Calculated properties

Within DFT-PBE, a sheet of HfZrVSe6 is found to have a WF of 5.6 eV.